DFT results

Fe6PtCo (P4/mmm), under biaxial strain of +1.5% in the (110) plane
functional: MACE-MPA-0 (machine-learned potential)
total energy per atom referenced to zero strain: 3.775 meV atom⁻¹
average in-plane stress (tensile positive): 3.291 GPa

Ni2PAs (Amm2), +4.5% uniaxial strain parallel to [010]
functional: PET-OMat-S (machine-learned potential)
total energy per atom referenced to zero strain: 11.03 meV atom⁻¹
stress along the uniaxial loading direction (positive for tension): 6.153 GPa